Calculated properties

| Formula | Space group | Functional | Remark | Energy of mixing ΔE_mix (reference states: CsVN2 and KVN2, both in space group Fd-3m) [meV/atom] |
|---|---|---|---|---|
| Cs1 K3 N8 V4 | P-4m2 | HSE06 hybrid DFT | doubtful: the cell and its end members may not have kept one structure | -1.805 |